First-principles data

Calculations on CH$_3$OH on Ru(0001) at an initial Cp coverage of 1.3 nm⁻² (slab area 1.59 × 10⁻¹⁴ cm² per cell) with r2SCAN+rVV10//rev-vdW-DF2 (remark: the same calculation in rev-vdW-DF2 missed its lab check on clean surfaces; the clean surface's cell may differ in width) yield an adsorption energy difference from the bare surface (positive if weaker) of 0.09 eV.